First-principles data

1. BaCaOSnSr (#47), (3,3) superlattice: GGA-PBEsol formation enthalpy -1.54 eV/atom
2. C3Hf2SZr2 (#65), (1,1) superlattice: SevenNet-0 (machine-learned potential) formation enthalpy -1.12 eV/atom
3. SrCaAg2AsP (P3m1), 1 + 1 superlattice: HSE direction-averaged hole mass m_h (harmonic mean) 0.095 mₑ
4. SrAg2Al (Cmcm): r²SCAN N(E) within ~0.4 eV of E_F 0.486 states/eV per atom